Calculations on ordered SrMg$_{0.5}$Zn$_{1.5}$ (No. 187) with r²SCAN yield a density of 4.05 g/cm³, an energy above competing phases of 56 meV/atom, a cohesive energy of 1.78 eV/atom and a states at Fermi level of 0.73 per eV per atom. With r2SCAN+rVV10, we obtain for Ca$_2$H$_3$I (No. 164) a density of 3.54 g/cm³, an energy above competing phases of 26 meV/atom and a cohesive energy of 3.12 eV/atom. With r2SCAN+rVV10, we obtain for 3R-Nb$_2$CS$_2$ a density of 5.47 g/cm³, a cohesive energy of 6.50 eV/atom and a states at Fermi level of 0.157 per eV per atom. Calculations on Tc5ZnGa3Si6 (C2) with r²SCAN yield a density of 7.78 g/cm³, an energy above competing phases of 8 meV/atom and a cohesive energy of 5.11 eV/atom. Calculations on Sn$_2$Nb$_2$O$_7$ (No. 80) with r²SCAN yield a density of 5.81 g/cm³, an energy above competing phases of 114 meV/atom and a cohesive energy of 5.83 eV/atom. Calculations on BaPt$_3$P (No. 129) with r²SCAN yield a density of 12.84 g/cm³, an energy above competing phases of 35 meV/atom, a cohesive energy of 5.35 eV/atom and a states at Fermi level of 0.47 per eV per atom. With r2SCAN+rVV10, we obtain for PbReO$_4$I (No. 156) a density of 7.23 g/cm³, an energy above competing phases of 11 meV/atom and a cohesive energy of 4.95 eV/atom. With r2SCAN+rVV10, we obtain for Ba2Ca2Sb2Te (P212121) a density of 4.78 g/cm³, an energy above competing phases of 60 meV/atom and a cohesive energy of 3.88 eV/atom. With r²SCAN, we obtain for MgZn(SeCN)$_4$ (No. 2) a density of 3.08 g/cm³ and a cohesive energy of 4.46 eV/atom. With r2SCAN+rVV10, we obtain for AlBr$_3$ (No. 12) a density of 4.12 g/cm³, an energy above competing phases of -353 meV/atom and a cohesive energy of 3.29 eV/atom. Experiment gives AlBr3 (P21/c) a density of 3.2 g/cm³ (given as relative density) and a cohesive energy of 2.95 eV per atom (heats of formation). Calculations on Cu$_4$Cd$_3$WS$_8$ (No. 119) with r²SCAN yield a density of 4.80 g/cm³, an energy above competing phases of 71 meV/atom and a cohesive energy of 3.67 eV/atom. Calculations on Ba(SCN)2 (Pnnm) with GGA-PBEsol yield a density of 2.66 g/cm³. With r2SCAN+rVV10, we obtain for Tl$_2$ZnSe$_2$ (No. 115) a density of 7.89 g/cm³, an energy above competing phases of 68 meV/atom and a cohesive energy of 2.88 eV/atom. With r²SCAN, we obtain for KZr$_2$Te$_3$ (No. 187) a density of 5.73 g/cm³, an energy above competing phases of 72 meV/atom, a cohesive energy of 4.24 eV/atom and a states at Fermi level of 0.35 per eV per atom. Calculations on LuTaC$_2$ (No. 166) with r2SCAN+rVV10 yield a density of 12.77 g/cm³, an energy above competing phases of -103 meV/atom, a cohesive energy of 7.88 eV/atom and a states at Fermi level of 0.13 per eV per atom. Calculations on 6R-PbI2 (R-3m) with r2SCAN+rVV10 yield a density of 5.99 g/cm³, an energy above competing phases of -731 meV/atom and a cohesive energy of 2.73 eV/atom. In the lab, PbI2 (P-3m1) shows a cohesive energy of 2.02 eV per atom (heats of formation). In the lab, PbI2 (hexagonal, layered, P-3m1) shows a density of 6.2 g/cm³. With r2SCAN+rVV10, we obtain for AgSbTe2 (R-3m) a density of 7.24 g/cm³, an energy above competing phases of 11 meV/atom, a cohesive energy of 2.84 eV/atom and a states at Fermi level of 0.25 per eV per atom. Measurements on AgSbTe2 (Fm-3m) find a density of 7.12 g/cm³ (X-ray density). With r²SCAN, we obtain for Ag2Hg (Immm) a density of 12.31 g/cm³, an energy above competing phases of 29 meV/atom, a cohesive energy of 2.04 eV/atom and a states at Fermi level of 0.29 per eV per atom. Calculations on YNiSi$_2$ (No. 63) with GGA-PBEsol yield a density of 5.30 g/cm³ and a states at Fermi level of 0.50 per eV per atom. Calculations on MgPd$_2$Sn$_2$ (No. 59) with r²SCAN yield a density of 8.01 g/cm³, an energy above competing phases of -5 meV/atom, a cohesive energy of 3.84 eV/atom and a states at Fermi level of 0.29 per eV per atom. Calculations on CaHAsO$_4$·2H$_2$O (No. 9) with r2SCAN+rVV10 yield a density of 2.84 g/cm³, an energy above competing phases of 1 meV/atom and a cohesive energy of 4.22 eV/atom. Experimentally, it has a density of 2.703 g/cm³ (pharmacolite, calculated from measured cell, X-ray cell). With r2SCAN+D4, we obtain for TiNbS6 (Pm) a density of 3.64 g/cm³ and an energy above competing phases of 7 meV/atom. Calculations on Ca$_2$Pd$_2$Al (No. 15) with r²SCAN yield a density of 4.91 g/cm³, an energy above competing phases of -43 meV/atom, a cohesive energy of 3.98 eV/atom and a states at Fermi level of 0.29 per eV per atom. Calculations on La$_2$O$_2$Te (No. 139) with r²SCAN yield a density of 6.47 g/cm³, an energy above competing phases of -219 meV/atom and a cohesive energy of 6.47 eV/atom.